DFT results

## (100)-oriented GdMoO<sub>4</sub>Cl surface (space group No. 12), O termination above Cl and Mo, from the bulk band edges
HSE06 results
valence band maximum below the vacuum level: 9.65 eV

## (100)-oriented α-La<sub>2</sub>WO<sub>6</sub> surface, 2 O termination above La<sub>2</sub>WO<sub>2</sub>, from the bulk band edges
r2SCAN results
valence band maximum below the vacuum level: 7.49 eV